Simulation summary

GGA-PBEsol predicts that a (110) film of ThSb (about 11 Å thick) has a density of states within about 0.2 eV of the Fermi level of 0.900 states/eV per atom.
EAM (force field) predicts that Ti6CoCu in I4/mmm has a shear modulus (Hill average) of 34.70 GPa, a Young's modulus (Hill average) of 94.57 GPa, an elastic constant C11 of 182.6 GPa, an elastic constant C12 of 45.63 GPa, an elastic constant C13 of 112.4 GPa and an elastic constant C33 of 131.7 GPa.
PET-MAD-S 1.6 (machine-learned potential) predicts that YAu2Zn5 in C2/m has a volume of 17.7 Å³/atom.
r2SCAN meta-GGA predicts that the (10-10) surface of Pd2Ag7 in P-31m (4.3 Å film) has a mean distance to the nearest neighbour of 2.772 Å, a distance between the film's outermost nuclei of 2.824 Å and a shortest distance between two atoms of 2.618 Å.
vdW-DF predicts that Sr4Ca2SnGeTe8 in C2/m (remark: doubtful) has a hole mass (harmonic mean over directions) of 1.417 m_e.
HISS gives Y4AlS3 in Cmmm a density of states within about 0.4 eV of the Fermi level of 0.283 states/eV per atom.
MEAM (force field) gives Co3Al4 in R3m (remark: doubtful: it relaxed to a cell whose proportions differ from the given one's by over 8%) a volume of 13.6 Å³/atom.
vdW-DF-cx gives Ti substituting for Bi in Zn2BiVO6 in P-1 (1 out of 4) (remark: doubtful: it includes the strain energy of another functional's geometry) a substitution energy of -3.52 eV.
r2SCAN+rVV10 gives Zn substituting for Cd (next to 3 S and 1 Te) in Cd3S2Te in Cm (1 in 15) a theoretical widest gap near the Fermi level of 0.970 eV and a theoretical gap between filled and empty levels of 0.970 eV.
HSE06 hybrid DFT gives the (0 0 1) face of B19 MoRh in Pmma (19.1 Å thick layer) a density of states within about 0.2 eV of the Fermi level of 0.682 states/eV per atom.
GGA-PBEsol predicts that a (10-10) film of AgTl2VCl6 (about 12 Å thick (on the ordered crystal's own axes), with Br for the outermost Cl) has a density of states within about 0.2 eV of the Fermi level of 0.712 states/eV per atom, a spin polarisation near the Fermi level of 100 % and a largest spin moment on one atom of 1.791 μB.
r2SCAN+D3(BJ) gives a nanosheet of TaS5 in P2_1/m (thickness 1 layer) a density of states within about 0.2 eV of the Fermi level of 0.258 states/eV per atom.
HSE12s predicts that AgTl2AsSe4 in P1 has a theoretical widest gap near the Fermi level of 1.508 eV and a theoretical gap between filled and empty levels of 1.508 eV.
BEEF-vdW predicts that Mo substituting for vanadium (site 1 of 2) in Zr3V3C in Fd-3m (1 out of 12) has a density of states within about 0.4 eV of the Fermi level of 1.194 states/eV per atom.
r2SCAN+rVV10+SOC predicts that ordered ZnTe0.25Se0.75 in I4mm has a hole mass (harmonic mean over directions) of 0.364 m_e and an energy of mixing from ZnTe and ZnSe in the P4/nmm structure of 5.972 meV/atom.
PBEsol+U predicts that Bi substituting for Sn in MnSn2SbO8 in Cmmm (1 out of 4) has a density of states within about 0.4 eV of the Fermi level of 0.111 states/eV per atom, a spin polarisation near the Fermi level of 34.73 %, a net spin moment of the cell of 7.388 μB and a largest spin moment on one atom of 3.893 μB.
HISS gives Hf5Rh4Cu in P4/mmm a theoretical band gap of 0.00 eV.
r2SCAN meta-GGA gives the (0 1 0) face of Pb3SnSSe3 in Cm (4.2 Å thick layer) an ionization energy of 4.88 eV.
GGA-PBEsol predicts that Ag2PbMnCl6 in R-3 has a mean electron effective mass of 1.42 m_e.
rev-vdW-DF2 predicts that alpha-TiCl3 has a net magnetic moment of 0.25 μB/atom.
GGA-PBEsol gives a neutral interstitial N atom in Mg14AgIn in P4/mmm (32-atom supercell) a density of states within about 0.4 eV of the Fermi level of 0.402 states/eV per atom.
HSE06 hybrid DFT gives neutral Mo on the Zr site in HfZrMoN3 in P6_3mc (48-atom supercell) a density of states within about 0.4 eV of the Fermi level of 0.386 states/eV per atom.
r2SCAN-L gives La2IrPd in Fm-3m a theoretical band gap of 0.00 eV.
r2SCAN+D3(BJ) gives Sb substituting for Se (site 1 of 4) in TaMoS2Se2 in P3m1 (1 out of 12) a density of states within about 0.4 eV of the Fermi level of 0.505 states/eV per atom.